Calculated properties

At the ωB97M-V//ωB97X-D3(BJ) level, gaseous GeBr2I (name: dibromoiodogermyl radical) shows a Br 4p character of the orbital vacated on vertical ionization of 31 %, a Ge 4p character of the orbital vacated on vertical ionization of 24 %, an I 5p character of the orbital vacated on vertical ionization of 23 %, a Ge 4s character of the orbital vacated on vertical ionization of 20 % and a hole-orbital RMS radius (vertical ionisation) of 2.3 Å.

At the ωB97M-V//ωB97X-D3(BJ) level, gaseous AlMeBr2 (name: dibromo(methyl)aluminium) shows a Br 4p character of the orbital vacated on vertical ionization of 98 % and a hole-orbital RMS radius (vertical ionisation) of 2.3 Å.

According to ωB97M-V//ωB97X-D3(BJ), gaseous CuBr2 (name: copper dibromide) has a Br 4p character of the orbital vacated on vertical ionization of 85 %, a Cu 3d character of the orbital vacated on vertical ionization of 14 % and a hole-orbital RMS radius (vertical ionisation) of 2.3 Å.

At the ωB97M-V//ωB97X-D3(BJ) level, gaseous GeH3Br (name: bromogermane) shows a Br 4p character of the orbital vacated on vertical ionization of 89 %, a H 1s character of the orbital vacated on vertical ionization of 10 % and a hole-orbital RMS radius (vertical ionisation) of 1.6 Å.

According to ωB97M-V//ωB97X-D3(BJ), gaseous PtBr3 (name: platinum tribromide) has a Br 4p character of the orbital vacated on vertical ionization of 69 %, a Pt 5d character of the orbital vacated on vertical ionization of 31 % and a hole-orbital RMS radius (vertical ionisation) of 2.3 Å.

At the ωB97M-V//ωB97X-D3(BJ) level, gaseous CrBr3 (name: chromium tribromide) (remark: spin-contaminated) shows a Br 4p character of the orbital vacated on vertical ionization of 60 %, a Cr 3d character of the orbital vacated on vertical ionization of 38 % and a hole-orbital RMS radius (vertical ionisation) of 1.8 Å.

According to ωB97M-V//ωB97X-D3(BJ), gaseous HfCl2Br2 (name: dibromodichlorohafnium) has a Br 4p character of the orbital vacated on vertical ionization of 93 %, a Cl 3p character of the orbital vacated on vertical ionization of 6 % and a hole-orbital RMS radius (vertical ionisation) of 2.4 Å.

According to ωB97M-V//ωB97X-D3(BJ), gaseous CoCl2Br (name: bromodichlorocobalt) has a Br 4p character of the orbital vacated on vertical ionization of 60 %, a Cl 3p character of the orbital vacated on vertical ionization of 38 % and a hole-orbital RMS radius (vertical ionisation) of 2.2 Å.

According to ωB97M-V//ωB97X-D3(BJ), gaseous SbBr3 (name: antimony tribromide) has a Br 4p character of the orbital vacated on vertical ionization of 64 %, a Sb 5p character of the orbital vacated on vertical ionization of 20 %, a Sb 5s character of the orbital vacated on vertical ionization of 14 % and a hole-orbital RMS radius (vertical ionisation) of 2.3 Å.

At the ωB97M-V//ωB97X-D3(BJ) level, gaseous GaBr2 (name: gallium dibromide) shows a Br 4p character of the orbital vacated on vertical ionization of 43 %, a Ga 4s character of the orbital vacated on vertical ionization of 36 %, a Ga 4p character of the orbital vacated on vertical ionization of 16 %, a proportion of the orbital vacated on vertical ionisation lying outside the occupied shells of the free atoms of 6 % and a hole-orbital RMS radius (vertical ionisation) of 2.1 Å.